Simulation summary

DFT-PBEsol predicts that Ca2La2Ir8As5P3 [Imm2] (remark: doubtful: the cell and its end members may not have kept one structure) has an energy of mixing from CaLaIr4P4 and CaLaIr4As4 in the P4/mmm structure of -8.124 meV/atom.